First-principles data

F6 Ga1 Si1 Tl1 (space group P3m1, No. 156) by HSE06 hybrid DFT => theoretical band gap 5.74 eV
Y5Fe2B6 (space group R-3m) by r2SCAN meta-GGA => bulk modulus 84 GPa
Br6 Co1 V1 (space group C2/m, No. 12) by r2SCAN+U+rVV10 => energy above hull 72 meV/atom, density 4.43 g/cm³
Mn1 Na1 O6 W1 Y1 (space group P21, No. 4) by r2SCAN+U => largest spin moment within a sphere 4.16 μB, best other order less best altermagnet -2.1 meV per magnetic atom
C3 Ti2 V2 (space group C2/m, No. 12) by r2SCAN meta-GGA => elastic constant (C44) 163 GPa, elastic constant (C55) 140 GPa, elastic constant (C66) 185 GPa, elastic constant (C15) 34.2 GPa, elastic constant (C25) -11.3 GPa, elastic constant (C35) 34.4 GPa
ordered CuIn0.5Al0.5S2 (space group I-42m, No. 121) by r2SCAN meta-GGA => electron density of states mass 0.21 m_e, effective density of conduction states at 300 K 2.4e+18 per cm³, distance to the next conduction band 1.25 eV, hole mass 1.0 m_e, hole density of states mass 2.0 m_e, effective density of valence states at 300 K 7e+19 per cm³
Bi2 In6 Mg1 (space group C2/c, No. 15) by r2SCAN+rVV10 => volume 27.1 Å³/atom
Ni2PtAl3 (space group P-3m1) by r2SCAN meta-GGA => absorption of a small sphere in water (400 to 700 nm) 21 μm²/μm³, absorption of a small sphere in water (700 to 1350 nm) 8.1 μm²/μm³
Mg2 S3 Sr1 (space group P-3m1, No. 164) by r2SCAN meta-GGA => energy of formation -1.86 eV/atom
C5H13KN2O9P2 (space group P-1, No. 2) by r2SCAN+rVV10 => field gradient Vzz (K) -2.54 ×10²¹ V/m², field gradient's asymmetry (K) 0.31, quadrupole coupling size (K) 3.70 MHz, highest NQR line (K) 1.88 MHz
Cs3Bi2NpS6 (space group C2/m) by r2SCAN+rVV10 => net moment 0.00 μB/atom
Hf3C2N (space group P-3m1) by r2SCAN meta-GGA => electrons per atom (filled shells, Hf 5d) 2.6, band centre from the Fermi level (filled shells, Hf 5d) -4.29 eV, electrons per atom (filled shells, C 2p) 3.4, band centre from the Fermi level (filled shells, C 2p) -3.58 eV, electrons per atom (filled shells, N 2p) 4.2, band centre from the Fermi level (filled shells, N 2p) -5.03 eV